BaTiO3 [Amm2], +2% biaxial strain in the (100) plane by DFT (PBEsol) => elastic strain energy 4.503 meV/atom, mean in-plane stress (negative in compression) 2.817 GPa